At the SevenNet-0 (machine-learned potential) level, InAg2AuO2 (P21/m) (remark: doubtful: the cell and its end members may not have kept one structure) shows a formation energy referenced to the Pmma phases of InAu3O2 and InAg3O2 of -4.592 meV/atom.